Calculated properties

| Formula | Functional | Remark | Result | experiment |
|---|---|---|---|---|
| hexagonal Ni₃Sn | OFR2 | - | E_form -0.16 eV/atom | formation enthalpy -24.6 kcal/mol (MgCd3 type, 298 K) |
| MgTiO₃(0001) grown on Sb₂Te₃(0001) | r2SCAN+rVV10 | - | ideal work of separation (W_sep) 0.387 J/m^2; d_min (film–substrate) 3.08 Å; interface dipole potential 0.135 eV | - |
| YNi₂(111) grown on CaPdF₆(01-12) | r2SCAN+rVV10 | - | d_min (film–substrate) 1.97 Å | - |
| BaSe(100) grown on cubic SrZrO₃(100) | r2SCAN+rVV10 | - | ideal work of separation (W_sep) 0.742 J/m^2; d_min (film–substrate) 2.81 Å; interface dipole potential -0.0626 eV | - |
| LaZn(110) grown on InGaSb₂(100) [zincblende (110)] | r2SCAN+rVV10 | this method failed a lab check: work of separation | ideal work of separation (W_sep) 1.66 J/m^2 | - |
| PbFI/In2Se3-tet van der Waals heterostructure | r2SCAN+rVV10 with HSE06 band edges | this method failed a lab check: barrier for holes | valence-band edge of In₂Se₃-tet above that of PbFI 1.45 eV | - |
| InN(10-10) grown on CaO(100) | r2SCAN+rVV10 | - | ideal work of separation (W_sep) 1.15 J/m^2; d_min (film–substrate) 2.24 Å; interface dipole potential 1.97 eV | - |
| C2/m TaAs2(100) on P63/mmc NiSb(10-10) | r2SCAN+rVV10 | - | ideal work of separation (W_sep) 1.30 J/m^2; d_min (film–substrate) 2.57 Å; contact potential Vc 0.200 eV | - |